formula & space group & case & functional & relative contribution of four-phonon processes to the scattering of heat-carrying modes at room temperature, from the Boltzmann transport equation with a machine-learned potential [%] & phonon mean free path at 50% cumulative lattice thermal conductivity at room temperature (BTE, machine-learning potential) [nm] & κ_L along a at room temperature (MLIP, BTE) [W/m-K] & κ_ph,b (300 K, MLIP + BTE) [W/m-K] & lattice contribution to the c-axis thermal conductivity at room temperature from Boltzmann transport theory with a machine learning potential (MLP) [W/m-K] \\
\hline
ordered Mg0.75Cd0.25PtBe4 & P-43m & temperature: 300 & Boltzmann equation in PET-MAD, on a structure that the potential relaxed and DFT didn't & 5.4 & 64.0 & 8.70 & 8.70 & 8.70 \\
Be3Ga2Ge3N8 & P-4 & temperature: 300 & Boltzmann equation in PET-MAD, on a structure that the potential relaxed and DFT didn't & 1.3 & 196.9 & 58.21 & 58.21 & 59.45 \\